DFT results

Within r²SCAN, In4Au2Sr [Cmmm] is found to have a small-sphere absorption in water over the 400–700 nm range of 9.7 μm²/μm³ and a small-sphere absorption in water over the 700–1350 nm range of 2.4 μm²/μm³. Within r²SCAN, NbTaMg2N4 [P2/m] is found to have a small-sphere absorption in water over the 400–700 nm range of 16 μm²/μm³ and a small-sphere absorption in water over the 700–1350 nm range of 13 μm²/μm³. Within r²SCAN, Y3Cu3Ga8 [C2/m] is found to have a small-sphere absorption in water over the 400–700 nm range of 12 μm²/μm³ and a small-sphere absorption in water over the 700–1350 nm range of 4.4 μm²/μm³. LaPdPt4 [P-6m2] was studied in r²SCAN, where its small-sphere absorption in water over the 400–700 nm range equals 14 μm²/μm³ and its small-sphere absorption in water over the 700–1350 nm range equals 4.1 μm²/μm³. Within r²SCAN, Rh5Mg2Si2As [P4/mbm] is found to have a small-sphere absorption in water over the 400–700 nm range of 16 μm²/μm³ and a small-sphere absorption in water over the 700–1350 nm range of 4.8 μm²/μm³. GdC2 [I4/mmm] was studied in r²SCAN, where its small-sphere absorption in water over the 400–700 nm range equals 66 μm²/μm³ and its small-sphere absorption in water over the 700–1350 nm range equals 6.3 μm²/μm³. ZnMg3Ba2 [R-3m] was studied in r²SCAN, where its small-sphere absorption in water over the 400–700 nm range equals 29 μm²/μm³ and its small-sphere absorption in water over the 700–1350 nm range equals 5.3 μm²/μm³. GaLa2Te [P4/mmm] was studied in r2SCAN+rVV10, where its small-sphere absorption in water over the 400–700 nm range equals 24 μm²/μm³ and its small-sphere absorption in water over the 700–1350 nm range equals 11 μm²/μm³.